First-principles data

Crystal & Symmetry & Theory & Remark & Formation energy [eV per atom] \\
\hline
CaF8Mg3 & Pm-3m & r2SCAN+D4 & doubtful: it includes the strain energy of another functional's geometry & -3.84 \\